When RbFeSiO4 in Cm, monoclinic is calculated with DFT-r2SCAN, the density is 3.46 g cm⁻³ and the atomization energy per atom is 5.45 eV/atom. When TaIr in Pmma, orthorhombic is calculated with r2SCAN+rVV10, the density is 19.72 g cm⁻³, the atomization energy per atom is 8.61 eV/atom and the N(EF) is 0.698 per eV per atom. When LaY2P3 in P21/m, monoclinic is calculated with r2SCAN+rVV10, the density is 4.66 g cm⁻³, the energy above the convex hull of competing phases is 18 meV per atom, the atomization energy per atom is 5.77 eV/atom and the N(EF) is 0.06 per eV per atom. We ran r2SCAN+U on NiPtGeO5 in Cc and found that its density is 8.22 g cm⁻³ and its energy above the convex hull of competing phases is 96 meV per atom. We ran r2SCAN+U on SrCu3Al2Os2O12 in Pn-3, cubic and found that its density is 7.58 g cm⁻³. We ran DFT-r2SCAN on Ag2RuF6 in P42/mnm and found that its density is 5.10 g cm⁻³, its energy above the convex hull of competing phases is -20 meV per atom and its atomization energy per atom is 3.59 eV/atom. We ran r2SCAN+rVV10 on Ag2TiSnO6 in Pmmn, orthorhombic and found that its density is 7.01 g cm⁻³, its energy above the convex hull of competing phases is 52 meV per atom and its atomization energy per atom is 4.80 eV/atom. When BeSnBi2 in P-3m1, trigonal is calculated with r2SCAN+rVV10, the density is 7.81 g cm⁻³, the energy above the convex hull of competing phases is 146 meV per atom, the atomization energy per atom is 2.97 eV/atom and the N(EF) is 0.23 per eV per atom.